compound, symmetry, system, method, remark, result
"Si(001)-(2×1):H surface, apart from the reacting sites", -, "reaction Cl* + H* → HCl(g) (recombinative desorption) at neighbouring atoms of two dimers in one row (Si-Cl and C-H), surface cell area 2.36 nm²", transition-state theory on HSE06-D3(BJ)//r²SCAN+rVV10, r2SCAN+rVV10 missed its lab check on barriers; a higher saddle may lie on the way; a lower path may exist; other bonds change too; the products lie above the transition state; the saddle may be that of another motion; the surface rearranged as it relaxed, log10 k (k in s⁻¹) at 400 °C -10.2; log10 k (k in s⁻¹) at 600 °C -4.3; log10 k (k in s⁻¹) at 800 °C -0.6; log10 k (k in s⁻¹) at 1000 °C 1.9
gas-phase dissociation MoCp2(NH2)2 → MoCp2(NH2) + NH2, -, -, B2GP-PLYP-D3(BJ)//ωB97X-D3(BJ), not checked against measurements, BDE at 0 K 2.16 eV
"amorphous Si3N4, surface groups: 4.3 NH2/nm² + 4.3 NH/nm²", -, "HfCl4 adsorbed on a full inhibitor layer of 1,2-ethanedithiol (bound by ethanedithiol + NH2* → C2H5S2* + NH3; 3.4 per nm²), 1.16 nm² surface unit cell", ωB97M-V//r²SCAN+rVV10, not checked against measurements; one patch of a glass that a learned potential made; the reference layer relaxed to a lower form; the slab has a lower form, "adsorption energy for molecular (undissociated) adsorption, negative if favorable -1.31 eV"
zinc-blende ZnS, F-43m, "Cu on Zn's site, in its lowest form at each charge", r2SCAN meta-GGA, not checked against measurements, isotropic elastic dipole in charge state -1 with the Fermi level at the VBM (positive for lattice expansion) -2.5 eV
gas-phase reaction GaCl2(NMe2) → GaHCl2 + MeN=CH2, -, -, transition-state theory on CCSD(T)//PBE0-D3(BJ), not checked against measurements, "common logarithm of the unimolecular rate coefficient in the high-pressure limit (s⁻¹), 200 °C -7.4; common logarithm of the unimolecular rate coefficient in the high-pressure limit (s⁻¹), 300 °C -3.7; common logarithm of the unimolecular rate coefficient in the high-pressure limit (s⁻¹), 400 °C -1.2"
gas-phase dissociative electron attachment e⁻ + Hf(vinyl)(OMe)3 → Hf(OMe)3⁻ + C2H3, -, -, ωB97M-V//ωB97X-D3(BJ), not checked against measurements, thermochemical threshold Eth(0 K) 3.45 eV
bare Mo(110) slab, -, "reaction [C5H14NSi]* + Mo(NtBu)2(NMe2)2 → NMe2* + [C5H14NSi]Mo(NtBu)2(NMe2)* (Mo(NtBu)2(NMe2)2 = bis(tert-butylimido)bis(dimethylamido)molybdenum) at a full inhibitor layer of (dimethylamino)trimethylsilane (bound by SiMe3(NMe2) → SiC5H14N* + ½ H2; 2.0 per nm²), in-plane cell area 1.54 nm², pressure of the gas 10 Pa", transition-state theory on rev-vdW-DF2//r²SCAN+rVV10, not checked against measurements; with estimated vibrations, "Arrhenius activation energy for reaction from the adsorbed state (250 °C) 1.39 eV; log10 of the surface reaction rate constant relative to the adsorbed state, k in s⁻¹, T = 250 °C -3.9; log10(k_−1/s⁻¹) for the reverse step at 250 °C 1.1; log10(r_fwd / s⁻¹) per site at 250 °C, reverse reaction neglected -10.2"
gas-phase ion-pair formation e⁻ + Ir(thd)(CO)2 → Ir(thd)(CO)⁻ + CO⁺ + e⁻, -, "thd: 2,2,6,6-tetramethyl-3,5-heptanedionato", ωB97M-V//ωB97X-D3(BJ), not checked against measurements, thermochemical threshold Eth(0 K) 15.41 eV
Cu3Al, Pmmn, "at the r2SCAN equilibrium geometry, lattice constants ordered a < c < b", HSE06 hybrid DFT, -, "ρ₀λ product along a (constant mean free path approximation) 6.71 ×10⁻¹⁶ Ω m²; ρ₀λ product along b (constant mean free path approximation) 8.51 ×10⁻¹⁶ Ω m²; c-axis ρ₀λ figure of merit in the constant-mean-free-path approximation 7.92 ×10⁻¹⁶ Ω m²; ρλ (constant λ, from direction-averaged σ) 7.64 ×10⁻¹⁶ Ω m²"
"H-terminated Si(100)-(2×1), one H per dimer atom", -, "etch step (*Si)2Si(OH)2 + H2O(g) + H2O(g) → (*Si)Si(OH)3 + *SiH + H2O(g) (H2O breaking the Si-Si back bond, with a second H2O as the proton's relay; once the site has reacted with 1 H2O), surface unit cell of 1.18 nm²", r²SCAN+rVV10, -, new Si–O bond length in the product 1.64 angstrom; new Si–H bond length in the product 1.49 angstrom
bare Ru(0001) slab, -, "(cyclopentadienyl)tris(dimethylamido)hafnium adsorbed on a full inhibitor layer of isopropanol (bound by iPrOH → C3H7O* + ½ H2; 3.8 per nm²), less one molecule per cell,, in-plane cell area 1.57 nm², pressure of the gas 10 Pa", transition-state theory on rev-vdW-DF2//r²SCAN+rVV10, not checked against measurements; with estimated vibrations, "log₁₀ of the equilibrium fractional surface coverage of the undissociated molecule at 250 °C, reactions excluded -8.4"
Y2Ir3Si5, Ibam, "r2SCAN cell and atomic positions, with b > a > c", HSE06 hybrid DFT, -, Sharvin conductance per unit area through the (111) plane 0.273 ×10¹⁵ S/m²
underdense amorphous InGaZnO4 of density 4.75 g/cm³, -, "Ga atom (bonded to 4 O; 2.45 Å from the defect) at interstitial H (charge +1; as a hydroxyl; nearest metals Ga at 2.4 Å, In at 2.7 Å, Ga at 3.3 Å, Zn at 3.5 Å and Ga at 3.7 Å)", r2SCAN meta-GGA, "not checked against measurements; a learned potential made the glass; without the cell's charged background, about 0.2 eV higher per unit of positive charge; with the core hole its sign may differ", "initial-state Ga 1s binding energy relative to the average for gallium in the defect-free film 0.56 eV; ΔEB(Ga 1s, initial state) with respect to the same site in the defect-free cell 0.46 eV"
gas-phase dissociative ionization e⁻ + SbH2(tBu) → SbH(tBu)⁺ (rearranged) + H + 2 e⁻, -, -, ωB97M-V//ωB97X-D3(BJ), not checked against measurements, thermochemical threshold Eth(0 K) 10.33 eV
Ni2Al3, P-3m1, "Al_i center, non-split, open-site interstitial, lowest E_f of those found", RPBE + dilute-defect thermodynamics, not checked against measurements, "effective defect formation energy E_f,eff from the local Arrhenius slope of concentration at 300 °C, stoichiometric compound 0.59 eV; effective formation energy at 300 °C with 0.2 at.% excess Al 0.39 eV; effective formation energy at 300 °C with 0.2 at.% excess Ni 0.94 eV"
"vacancy-compensated Pb-doped ZrO2 (monoclinic, P21/c) with 3.12% Pb on cation sites and 1.56% vacancies on O sites", -, "stress-free, Zr31PbO63 SQS supercell, one configuration", r²SCAN+rVV10, -, effective coordination number (ECN) of Pb 5.6; average bond length lav of Pb 2.402 angstrom; effective coordination number (ECN) of Zr 6.7; average bond length lav of Zr 2.140 angstrom; effective coordination number (ECN) of O 3.4; average bond length lav of O 2.143 angstrom
gas-phase dissociative electron attachment e⁻ + AlMe2(SiMe3) → AlMe(SiMe3)⁻ + CH3, -, -, B2GP-PLYP-D3(BJ)//ωB97X-D3(BJ), not checked against measurements, thermochemical threshold Eth(0 K) 2.35 eV
α-quartz SiO2, P3221, "C on O's site next to interstitial H, charge -1", r2SCAN meta-GGA, such values missed their lab check; the frozen core may make Si's shifts 10 to 20% too large, "Si 2p core-electron binding energy shift ΔCEBE referenced to defect-free bulk (initial-state model, mean of 2 atoms at a distance of 2.0 Å from the defect centre) -2.29 eV; initial-state Si 2p BE shift vs. pristine bulk (one atom, 3.1 Å from defect center) -0.70 eV; initial-state Si 2p BE shift vs. pristine bulk (one atom, 3.5 Å from defect center) -0.59 eV"
freestanding (100)-oriented monoclinic HfO2 (P21/c) thin film with a thickness of 7 cation layers, -, clean slab, r²SCAN+rVV10, not checked against measurements; the k-mesh can miss a band edge, "electron affinity Eea of the termination with the higher vacuum energy, using the bulk conduction band edge 3.37 eV; electron affinity χ of the lower-E_vac face, referenced to the bulk conduction band minimum 3.13 eV"
dangling bond of N3≡Ga• type near the SiO2 interface with both polar faces of GaN, -, "0.7 Å into the GaN from interface 1, the Ga face, (0001), of GaN against SiO2, total charge +1, reaction: Ga-H + H on an anion → bare Ga + H2", HISS, one path at one site in one model; an end point may not be fully relaxed; the end is hardly a minimum; not checked against measurements, "activation energy for the reverse reaction, Ea,r 0.00 eV; ΔE_rxn 0.64 eV"
polar Pca2₁ phase of ZrO2 with 3.12 cat.% Be and compensating vacancies on 1.56% of O sites, -, "stress-free, Zr31BeO63 SQS supercell, one configuration", r²SCAN+rVV10, -, cell volume normalized per cation site 33.93 Å3; avg. polar displacement of anions vs. ideal fluorite lattice sites 0.264 angstrom
"dissociative electron ionisation of an isolated OsS molecule (products: Os, S⁺, 2 e⁻)", -, -, r²SCAN-D4//ωB97X-D3(BJ), "not checked against measurements; includes a large, rough spin-orbit shift", thermochemical threshold Eth(0 K) 14.67 eV
"Mo(N(CH3)2)4 + SiH4 → Mo(N(CH3)2)3(SiH3) + HN(CH3)2 (silylation, gas phase)", -, -, transition-state theory with Eckart tunneling on r²SCAN-D4//ωB97X-D3(BJ) (ωB97X-V for some structures), "not checked against measurements; needs a change of spin, so may be far slower", common logarithm of the limiting high-pressure second-order rate constant in cm³/(molecule·s) at 100 °C via the singlet pathway -28.0; common logarithm of the limiting high-pressure second-order rate constant in cm³/(molecule·s) at 200 °C via the singlet pathway -25.0; common logarithm of the limiting high-pressure second-order rate constant in cm³/(molecule·s) at 300 °C via the singlet pathway -22.9; common logarithm of the limiting high-pressure second-order rate constant in cm³/(molecule·s) at 400 °C via the singlet pathway -21.4
Ru(CO) adsorbed on Al-terminated RuAl(100), -, -, RPBE//rev-vdW-DF2, the same calculation in rev-vdW-DF2 missed its lab check, "E_form using solid Ru and CH4, H2O and H2 gases as references 1.86 eV"